According to ωB97X-D3(BJ), gaseous Fe(CO)4(PF3)⁻ (doublet, anion of: tetracarbonyl(trifluorophosphine)iron) (remark: the ion is at best metastable) has a largest angle subtended at Fe by C and P of 120 degrees.